Crystal, Functional, Remark, "ΔS(298 K, 1 bar) for the reaction [J/(mol K)]"
gas-phase reaction LaCp2(iBu) → LaCp2 + iBu, PBE0-D3(BJ), not checked against measurements, 198